{"compound": "Hf2YN3(10-1) surface", "space_group": "C2/m", "method": "RPBE", "remark": "on (10−1), next to Hf and N", "barrier to splitting gaseous H2 in RPBE [eV]": 0.57, "transition-state energy for splitting H2 in RPBE [eV]": 0.57, "energy of H2's fragments side by side in RPBE [eV]": 0.22}
{"compound": "Ni3MgC(100) surface", "space_group": "Pm-3m", "method": "RPBE", "remark": "on the MgNi side of (100), nearest to Ni", "barrier to splitting gaseous H2 in RPBE [eV]": 0.19, "transition-state energy for splitting H2 in RPBE [eV]": 0.19}
{"compound": "ScIn", "space_group": "P4/mmm", "system": "(110) surface", "method": "RPBE", "remark": "on (110), next to Sc", "barrier to splitting gaseous H2 in RPBE [eV]": 0.488, "transition-state energy for splitting H2 in RPBE [eV]": 0.49}